Simulation summary

r2SCAN predicts that ZrTi4Ga2 (Cmmm) has a gallium 4p occupation number per atom of 2.5 and an occupied Ga 4p band center relative to the Fermi level of -2.39 eV. r²SCAN + SOC gives RbLi2Be2F7 (P21/c) a spin splitting of the valence band of 0.00 meV, a valence-band spin-splitting coefficient α of 0.00 eV Å, a conduction-band spin splitting of 0.00 meV and a spin-splitting coefficient αCB of 0.00 eV Å. r2SCAN predicts that YAsO (Imm2) has a C11 of 176 GPa, a C12 of 44.2 GPa, a C13 of 83.2 GPa, a C22 of 183 GPa, a C23 of 43.8 GPa and a C33 of 163 GPa. r2SCAN gives Ba2Pd4Ge3Sb (P-4m2) a volume-normalized absorption cross section of a small nanosphere in water (400–700 nm) of 29 μm²/μm³ and a volume-normalized absorption cross section of a small nanosphere in water (700–1350 nm) of 5.1 μm²/μm³.